Formula & Space group & System & Functional & Remark & Result \\
\hline
zinc-blende Si0.5Ge0.5 & F-43m, #216 & interstitial vanadium atom, ordered alloy, paramagnetic S = 1/2 centre, net charge 0, ~C3v & r2SCAN on HSE06 geometries & the ground state is unsure & net spin magnetization summed over all Ge sites 0.10 electrons; net spin magnetization summed over all Si sites -0.12 electrons; net spin magnetization summed over all V sites 1.02 electrons \\
diamond-cubic Ge & - & interstitial Ti atom, experimental lattice constant, charge state +1, S = 3/2, approximately Td symmetry & r2SCAN on HSE06 geometries & - & net spin magnetization summed over all Ge sites 1.23 electrons; net spin magnetization summed over all Ti sites 1.77 electrons \\
rutile GeO2 & P42/mnm & Mn on Ge's site, charge -1, spin 2, about D2h symmetry & r2SCAN on HSE06 geometries & - & net spin magnetization summed over all Ge sites 0.06 electrons; net spin magnetization summed over all Mn sites 3.67 electrons; net spin magnetization summed over all O sites 0.27 electrons \\
hexagonal La2O3 & P-3m1, #164 & complex formed by Ge at the La position and Si at the La position, q = +1, S = 1/2, approximately C1 symmetry & HSE06 & this charge is never the stable one & net spin magnetization summed over all Ge sites 0.50 electrons; net spin magnetization summed over all La sites 0.03 electrons; net spin magnetization summed over all O sites 0.48 electrons; net spin magnetization summed over all Si sites 0.00 electrons \\